Calculated properties

| formula | space group | system | functional | maximum spin magnetic moment on a single atom [μ_B] |
|---|---|---|---|---|
| rutile VO2 | P42/mnm | +1.5% uniaxial strain along [110] | HSEsol | 1.030 |